Relaxed structures from a DFT study of the reaction AsH2C(CH3)3(g) → AsHC(CH3)3* + H* (dissociative adsorption) at the two atoms of one dimer (bare As and bare As) on clean AlAs(001)-c(4×4)β

They can include metastable forms and reference structures, such as a clean host or a free molecule. Learned potentials proposed many of the starting structures, and made any amorphous part.

A slab (Al24As38H12), relaxed in r2SCAN+rVV10 with the first 28 atoms held:
74
Lattice="11.331 0 0 0 11.331 0 0 0 30" pbc="T T F"
H 0.594 0.594 6
H 6.259 0.594 6
H 2.239 2.239 6
H 7.904 2.239 6
H 5.072 5.072 6
H 10.737 5.072 6
H 0.594 6.259 6
H 6.259 6.259 6
H 2.239 7.904 6
H 7.904 7.904 6
H 5.072 10.737 6
H 10.737 10.737 6
As 1.416 1.416 6.994
As 7.082 1.416 6.994
As 4.249 4.249 6.994
As 9.915 4.249 6.994
As 1.416 7.082 6.994
As 7.082 7.082 6.994
As 4.249 9.915 6.994
As 9.915 9.915 6.994
Al 2.833 0 8.41
Al 8.498 0 8.41
Al 0 2.833 8.41
Al 5.665 2.833 8.41
Al 2.833 5.665 8.41
Al 8.498 5.665 8.41
Al 0 8.498 8.41
Al 5.665 8.498 8.41
As 9.911 1.427 9.83
As 4.226 1.476 9.829
As 1.476 4.226 9.829
As 7.109 4.214 9.824
As 4.214 7.109 9.824
As 9.922 7.126 9.825
As 1.427 9.911 9.83
As 7.126 9.921 9.825
Al 5.695 0.057 11.196
Al 5.616 5.616 11.193
Al 0.057 5.695 11.196
Al 0.038 0.038 11.273
Al 2.884 2.884 11.33
Al 8.558 2.865 11.261
Al 2.864 8.558 11.261
Al 8.635 8.635 11.257
As 7.114 7.114 12.405
As 10.04 4.236 12.6
As 4.236 10.04 12.601
As 7.114 1.449 12.676
As 1.45 1.45 12.695
As 1.449 7.114 12.676
As 4.273 4.273 12.819
As 10.001 10.001 12.819
Al 8.535 5.712 13.748
Al 5.712 8.535 13.748
Al 2.87 0.051 14.158
Al 8.624 0.23 14.19
Al 5.621 2.687 14.191
Al 0.051 2.87 14.158
Al 2.687 5.621 14.191
Al 0.23 8.623 14.19
As 7.186 4.406 15.284
As 9.834 7.069 15.282
As 4.407 7.186 15.283
As 7.069 9.834 15.282
As 4.213 1.385 15.722
As 10.026 1.544 15.716
As 1.384 4.213 15.722
As 1.543 10.026 15.715
As 6.212 6.211 16.711
As 8.032 8.032 16.719
As 8.943 3.479 16.789
As 10.778 5.311 16.782
As 3.479 8.942 16.788
As 5.311 10.778 16.781

A slab (Al24As39C4H23), relaxed in r2SCAN+rVV10 with the first 28 atoms held:
90
Lattice="11.331 0 0 0 11.331 0 0 0 30" pbc="T T F"
H 0.594 0.594 6
H 6.259 0.594 6
H 2.239 2.239 6
H 7.904 2.239 6
H 5.072 5.072 6
H 10.737 5.072 6
H 0.594 6.259 6
H 6.259 6.259 6
H 2.239 7.904 6
H 7.904 7.904 6
H 5.072 10.737 6
H 10.737 10.737 6
As 1.416 1.416 6.994
As 7.082 1.416 6.994
As 4.249 4.249 6.994
As 9.915 4.249 6.994
As 1.416 7.082 6.994
As 7.082 7.082 6.994
As 4.249 9.915 6.994
As 9.915 9.915 6.994
Al 2.833 0 8.41
Al 8.498 0 8.41
Al 0 2.833 8.41
Al 5.665 2.833 8.41
Al 2.833 5.665 8.41
Al 8.498 5.665 8.41
Al 0 8.498 8.41
Al 5.665 8.498 8.41
As 9.912 1.427 9.831
As 4.225 1.476 9.826
As 1.475 4.229 9.83
As 7.108 4.215 9.825
As 4.214 7.108 9.827
As 9.921 7.128 9.823
As 1.428 9.91 9.831
As 7.129 9.919 9.823
Al 5.695 0.054 11.188
Al 5.616 5.617 11.197
Al 0.056 5.701 11.195
Al 0.038 0.036 11.274
Al 2.884 2.885 11.328
Al 8.559 2.867 11.261
Al 2.863 8.556 11.266
Al 8.636 8.633 11.258
As 7.117 7.113 12.41
As 10.038 4.246 12.599
As 4.244 10.037 12.596
As 1.453 1.45 12.693
As 7.109 1.448 12.666
As 1.442 7.118 12.684
As 4.269 4.271 12.821
As 10.002 9.998 12.822
Al 8.536 5.716 13.761
Al 5.715 8.532 13.753
Al 2.881 0.051 14.148
Al 0.052 2.876 14.145
Al 8.612 0.224 14.178
Al 5.623 2.683 14.188
Al 2.677 5.617 14.193
Al 0.223 8.624 14.208
As 7.181 4.399 15.281
As 9.832 7.071 15.303
As 4.4 7.177 15.275
As 7.072 9.832 15.288
As 4.218 1.381 15.722
As 10.015 1.547 15.682
As 1.38 4.204 15.729
As 1.56 10.03 15.708
As 6.194 6.197 16.704
As 8.026 8.032 16.733
As 8.936 3.465 16.784
As 10.771 5.3 16.793
As 3.486 8.934 16.781
As 5.315 10.774 16.784
H 0.896 0.844 18.002
As 9.987 10.165 18.463
H 8.807 11.113 18.622
H 10.959 1.791 18.788
C 0.435 1.075 18.964
H 1.595 9.919 19.01
H 1.188 1.568 19.589
H 9.477 9.256 19.572
C 11.262 11.156 19.676
C 1.09 10.199 19.937
H 0.756 9.284 20.434
H 1.827 10.682 20.587
H 9.726 0.867 20.81
C 10.572 0.199 20.981
H 10.21 10.649 21.513
H 11.283 0.719 21.635

A slab (Al24As39C4H23), relaxed in r2SCAN+rVV10 with the first 28 atoms held:
90
Lattice="11.331 0 0 0 11.331 0 0 0 30" pbc="T T F"
H 0.594 0.594 6
H 6.259 0.594 6
H 2.239 2.239 6
H 7.904 2.239 6
H 5.072 5.072 6
H 10.737 5.072 6
H 0.594 6.259 6
H 6.259 6.259 6
H 2.239 7.904 6
H 7.904 7.904 6
H 5.072 10.737 6
H 10.737 10.737 6
As 1.416 1.416 6.994
As 7.082 1.416 6.994
As 4.249 4.249 6.994
As 9.915 4.249 6.994
As 1.416 7.082 6.994
As 7.082 7.082 6.994
As 4.249 9.915 6.994
As 9.915 9.915 6.994
Al 2.833 0 8.41
Al 8.498 0 8.41
Al 0 2.833 8.41
Al 5.665 2.833 8.41
Al 2.833 5.665 8.41
Al 8.498 5.665 8.41
Al 0 8.498 8.41
Al 5.665 8.498 8.41
As 9.911 1.427 9.83
As 4.227 1.477 9.829
As 1.475 4.227 9.828
As 7.108 4.214 9.826
As 4.214 7.108 9.825
As 9.92 7.127 9.825
As 1.426 9.911 9.831
As 7.128 9.92 9.823
Al 5.698 0.057 11.191
Al 5.616 5.617 11.196
Al 0.055 5.695 11.195
Al 0.037 0.038 11.273
Al 2.885 2.887 11.329
Al 8.558 2.865 11.263
Al 2.863 8.556 11.262
Al 8.633 8.633 11.258
As 7.113 7.114 12.411
As 10.039 4.239 12.601
As 4.244 10.037 12.593
As 7.113 1.447 12.676
As 1.451 1.454 12.691
As 1.446 7.112 12.676
As 4.271 4.273 12.822
As 10 10 12.82
Al 8.533 5.711 13.754
Al 5.71 8.534 13.756
Al 2.883 0.056 14.14
Al 8.619 0.225 14.191
Al 5.621 2.685 14.192
Al 0.054 2.874 14.156
Al 2.683 5.621 14.195
Al 0.224 8.618 14.19
As 7.184 4.398 15.284
As 9.828 7.067 15.293
As 4.395 7.188 15.286
As 7.067 9.832 15.292
As 4.211 1.385 15.721
As 10.026 1.544 15.707
As 1.382 4.212 15.729
As 1.552 10.034 15.685
As 6.197 6.202 16.709
As 8.016 8.019 16.728
As 8.941 3.472 16.794
As 10.775 5.31 16.792
As 3.464 8.948 16.795
As 5.306 10.779 16.787
H 10.81 8.79 17.701
H 9.341 10.831 18.14
H 0.444 0.199 18.233
As 0.013 8.622 19.115
C 9.331 10.76 19.231
C 0.404 0.121 19.321
H 10.092 7.87 19.548
H 8.584 10.019 19.523
H 9.011 0.404 19.622
H 0.129 1.106 19.716
H 1.408 11.216 19.684
C 10.712 10.415 19.775
C 10.68 10.329 21.298
H 9.948 9.596 21.645
H 0.325 10.059 21.709
H 10.402 11.302 21.716

A slab (Al24As39C4H23), relaxed in r2SCAN+rVV10 with the first 28 atoms held:
90
Lattice="11.331 0 0 0 11.331 0 0 0 30" pbc="T T F"
H 0.594 0.594 6
H 6.259 0.594 6
H 2.239 2.239 6
H 7.904 2.239 6
H 5.072 5.072 6
H 10.737 5.072 6
H 0.594 6.259 6
H 6.259 6.259 6
H 2.239 7.904 6
H 7.904 7.904 6
H 5.072 10.737 6
H 10.737 10.737 6
As 1.416 1.416 6.994
As 7.082 1.416 6.994
As 4.249 4.249 6.994
As 9.915 4.249 6.994
As 1.416 7.082 6.994
As 7.082 7.082 6.994
As 4.249 9.915 6.994
As 9.915 9.915 6.994
Al 2.833 0 8.41
Al 8.498 0 8.41
Al 0 2.833 8.41
Al 5.665 2.833 8.41
Al 2.833 5.665 8.41
Al 8.498 5.665 8.41
Al 0 8.498 8.41
Al 5.665 8.498 8.41
As 9.911 1.427 9.828
As 4.226 1.476 9.83
As 1.474 4.228 9.83
As 7.108 4.215 9.824
As 4.215 7.107 9.822
As 9.921 7.127 9.827
As 1.426 9.911 9.829
As 7.127 9.92 9.826
Al 5.696 0.056 11.195
Al 5.618 5.619 11.194
Al 0.055 5.695 11.2
Al 0.036 0.038 11.271
Al 2.883 2.886 11.332
Al 8.559 2.867 11.258
Al 2.865 8.553 11.256
Al 8.634 8.634 11.261
As 7.114 7.114 12.412
As 10.036 4.237 12.604
As 4.239 10.029 12.592
As 1.446 1.451 12.693
As 7.119 1.451 12.671
As 1.45 7.115 12.678
As 4.272 4.276 12.82
As 10.002 10.003 12.822
Al 8.53 5.71 13.758
Al 5.71 8.532 13.757
Al 2.869 0.041 14.138
Al 8.623 0.234 14.192
Al 5.627 2.69 14.183
Al 0.045 2.867 14.158
Al 2.69 5.627 14.195
Al 0.235 8.627 14.193
As 7.18 4.41 15.3
As 9.836 7.073 15.28
As 4.406 7.189 15.301
As 7.068 9.841 15.283
As 4.211 1.379 15.686
As 10.022 1.546 15.723
As 1.378 4.217 15.717
As 1.545 10.035 15.717
As 6.218 6.224 16.731
As 8.039 8.044 16.719
As 8.941 3.483 16.799
As 10.775 5.319 16.783
As 3.479 8.956 16.798
As 5.308 10.794 16.777
H 3.898 3.967 17.734
H 2.167 2.055 18.068
H 5.26 2.602 18.747
H 3.226 0.979 18.984
H 1.506 4.324 19.044
C 2.447 1.74 19.074
As 4.497 3.863 19.131
H 1.571 1.27 19.538
C 2.909 2.914 19.925
C 1.801 3.959 20.031
H 0.916 3.515 20.5
H 2.106 4.817 20.635
H 4.124 1.693 21.256
C 3.328 2.438 21.312
H 2.473 1.973 21.816
H 3.675 3.264 21.938

A slab (Al24As39C4H23), relaxed in r2SCAN+rVV10 with the first 28 atoms held:
90
Lattice="11.331 0 0 0 11.331 0 0 0 30" pbc="T T F"
H 0.594 0.594 6
H 6.259 0.594 6
H 2.239 2.239 6
H 7.904 2.239 6
H 5.072 5.072 6
H 10.737 5.072 6
H 0.594 6.259 6
H 6.259 6.259 6
H 2.239 7.904 6
H 7.904 7.904 6
H 5.072 10.737 6
H 10.737 10.737 6
As 1.416 1.416 6.994
As 7.082 1.416 6.994
As 4.249 4.249 6.994
As 9.915 4.249 6.994
As 1.416 7.082 6.994
As 7.082 7.082 6.994
As 4.249 9.915 6.994
As 9.915 9.915 6.994
Al 2.833 0 8.41
Al 8.498 0 8.41
Al 0 2.833 8.41
Al 5.665 2.833 8.41
Al 2.833 5.665 8.41
Al 8.498 5.665 8.41
Al 0 8.498 8.41
Al 5.665 8.498 8.41
As 9.912 1.435 9.834
As 4.229 1.466 9.833
As 1.466 4.229 9.834
As 7.106 4.222 9.821
As 4.224 7.105 9.822
As 9.909 7.134 9.818
As 1.435 9.911 9.833
As 7.132 9.91 9.819
Al 5.692 0.022 11.191
Al 5.619 5.616 11.205
Al 0.023 5.696 11.188
Al 0.042 0.04 11.269
Al 2.885 2.884 11.324
Al 8.558 2.886 11.259
Al 2.886 8.558 11.257
Al 8.637 8.637 11.269
As 7.119 7.115 12.423
As 7.119 1.432 12.623
As 9.995 4.28 12.638
As 1.433 7.121 12.622
As 4.271 9.997 12.641
As 1.456 1.451 12.694
As 4.269 4.267 12.822
As 10.011 10.007 12.825
Al 8.509 5.763 13.843
Al 5.753 8.5 13.832
Al 5.641 2.646 14.145
Al 0.049 2.891 14.133
Al 2.646 5.64 14.141
Al 2.887 0.047 14.15
Al 8.627 0.264 14.163
Al 0.269 8.627 14.168
As 7.128 4.342 15.278
As 4.338 7.128 15.279
As 9.9 7.136 15.31
As 7.128 9.889 15.292
As 4.237 1.377 15.712
As 10.027 1.575 15.693
As 1.384 4.226 15.701
As 1.568 10.025 15.711
H 4.563 4.563 16.691
As 8.928 3.484 16.774
As 10.778 5.308 16.768
As 5.644 5.645 16.794
As 8.219 8.224 16.784
As 3.49 8.926 16.779
As 5.33 10.771 16.775
As 9.61 9.911 17.91
H 0.285 7.66 18.433
H 8.317 10.433 18.539
H 0.96 9.2 18.977
H 9.281 6.96 19.211
C 0.286 8.386 19.25
C 10.212 8.899 19.556
C 9.293 7.757 19.959
H 0.698 7.886 20.133
H 8.267 8.094 20.116
H 10.871 10.819 20.362
C 10.269 9.956 20.657
H 9.651 7.314 20.896
H 9.272 10.309 20.927
H 10.729 9.525 21.553

A slab (Al24As39C4H23), relaxed in r2SCAN+rVV10 with the first 28 atoms held:
90
Lattice="11.331 0 0 0 11.331 0 0 0 30" pbc="T T F"
H 0.594 0.594 6
H 6.259 0.594 6
H 2.239 2.239 6
H 7.904 2.239 6
H 5.072 5.072 6
H 10.737 5.072 6
H 0.594 6.259 6
H 6.259 6.259 6
H 2.239 7.904 6
H 7.904 7.904 6
H 5.072 10.737 6
H 10.737 10.737 6
As 1.416 1.416 6.994
As 7.082 1.416 6.994
As 4.249 4.249 6.994
As 9.915 4.249 6.994
As 1.416 7.082 6.994
As 7.082 7.082 6.994
As 4.249 9.915 6.994
As 9.915 9.915 6.994
Al 2.833 0 8.41
Al 8.498 0 8.41
Al 0 2.833 8.41
Al 5.665 2.833 8.41
Al 2.833 5.665 8.41
Al 8.498 5.665 8.41
Al 0 8.498 8.41
Al 5.665 8.498 8.41
As 9.91 1.435 9.831
As 4.23 1.465 9.834
As 1.465 4.229 9.831
As 7.104 4.224 9.825
As 4.221 7.106 9.82
As 9.908 7.133 9.819
As 1.438 9.911 9.837
As 7.134 9.909 9.817
Al 5.697 0.023 11.189
Al 5.615 5.623 11.207
Al 0.022 5.692 11.187
Al 0.037 0.041 11.268
Al 2.885 2.887 11.32
Al 8.557 2.883 11.258
Al 2.893 8.559 11.263
Al 8.634 8.637 11.269
As 7.11 7.124 12.429
As 7.119 1.432 12.627
As 9.996 4.272 12.638
As 1.434 7.116 12.618
As 4.295 9.99 12.645
As 1.45 1.458 12.685
As 4.267 4.272 12.82
As 10.002 10.011 12.826
Al 8.492 5.747 13.827
Al 5.78 8.516 13.872
Al 2.893 0.051 14.117
Al 5.638 2.651 14.14
Al 0.057 2.895 14.143
Al 2.646 5.642 14.144
Al 8.615 0.258 14.177
Al 0.256 8.617 14.154
As 7.123 4.34 15.285
As 4.335 7.135 15.281
As 9.889 7.115 15.282
As 7.151 9.896 15.367
As 4.214 1.39 15.689
As 10.019 1.584 15.696
As 1.384 4.235 15.713
As 1.567 10.033 15.663
H 4.563 4.576 16.705
As 8.927 3.494 16.783
As 10.777 5.333 16.772
As 5.644 5.656 16.798
As 8.306 8.224 16.835
As 3.458 8.935 16.77
As 5.282 10.792 16.775
H 10.079 10.638 17.238
As 10.155 9.335 18.018
H 8.01 0.183 18.591
H 7.168 9.998 18.946
C 7.897 10.716 19.33
H 10.347 0.582 19.542
C 9.223 10.05 19.652
H 8.35 8.133 20.206
C 10.206 11.071 20.223
H 7.467 11.157 20.238
H 11.183 10.628 20.429
C 9.027 8.886 20.617
H 9.973 8.397 20.857
H 9.814 0.135 21.167
H 8.589 9.25 21.553

A slab (Al24As39C4H23), relaxed in r2SCAN+rVV10 with the first 28 atoms held:
90
Lattice="11.331 0 0 0 11.331 0 0 0 30" pbc="T T F"
H 0.594 0.594 6
H 6.259 0.594 6
H 2.239 2.239 6
H 7.904 2.239 6
H 5.072 5.072 6
H 10.737 5.072 6
H 0.594 6.259 6
H 6.259 6.259 6
H 2.239 7.904 6
H 7.904 7.904 6
H 5.072 10.737 6
H 10.737 10.737 6
As 1.416 1.416 6.994
As 7.082 1.416 6.994
As 4.249 4.249 6.994
As 9.915 4.249 6.994
As 1.416 7.082 6.994
As 7.082 7.082 6.994
As 4.249 9.915 6.994
As 9.915 9.915 6.994
Al 2.833 0 8.41
Al 8.498 0 8.41
Al 0 2.833 8.41
Al 5.665 2.833 8.41
Al 2.833 5.665 8.41
Al 8.498 5.665 8.41
Al 0 8.498 8.41
Al 5.665 8.498 8.41
As 9.909 1.436 9.835
As 4.226 1.468 9.832
As 1.469 4.225 9.83
As 7.103 4.226 9.819
As 4.225 7.104 9.82
As 9.912 7.131 9.822
As 1.437 9.909 9.836
As 7.13 9.912 9.821
Al 5.694 0.034 11.19
Al 5.615 5.616 11.206
Al 0.038 5.695 11.189
Al 0.036 0.036 11.269
Al 2.879 2.879 11.327
Al 8.56 2.899 11.255
Al 2.899 8.561 11.259
Al 8.635 8.636 11.268
As 7.112 7.116 12.423
As 7.109 1.462 12.619
As 10.009 4.28 12.635
As 1.464 7.107 12.623
As 4.28 10.008 12.643
As 1.446 1.446 12.697
As 4.262 4.264 12.823
As 10.005 10.003 12.825
Al 8.498 5.743 13.826
Al 5.737 8.49 13.837
Al 8.599 0.267 14.143
Al 0.031 2.87 14.146
Al 0.268 8.598 14.145
Al 2.869 0.034 14.151
Al 5.61 2.642 14.158
Al 2.643 5.611 14.168
As 7.132 4.333 15.272
As 4.341 7.117 15.294
As 9.899 7.122 15.284
As 7.122 9.898 15.282
As 4.21 1.364 15.717
As 10 1.547 15.7
As 1.358 4.205 15.716
As 1.549 9.998 15.704
As 6.077 6.049 16.714
H 9.693 9.694 16.688
As 8.917 3.477 16.779
As 10.766 5.318 16.778
As 8.613 8.613 16.807
As 3.482 8.921 16.784
As 5.324 10.769 16.778
H 5.655 3.485 18.068
As 4.664 4.64 18.148
H 7.409 5.849 19.258
H 5.408 7.441 19.3
H 7.243 4.21 19.9
C 5.386 5.346 19.905
H 3.851 6.898 19.942
C 6.901 5.24 20.011
C 4.934 6.795 20.045
H 5.005 3.425 20.865
H 3.63 4.538 20.917
C 4.719 4.474 20.966
H 7.226 5.601 20.994
H 5.216 7.176 21.033
H 5.029 4.808 21.963
